Calculated properties

Crystal & Symmetry & Case & Method & Work function φ [eV] \\
\hline
Zr5Ga3 & I4/mcm & (101) surface & DFT (r2SCAN) & 3.70 \\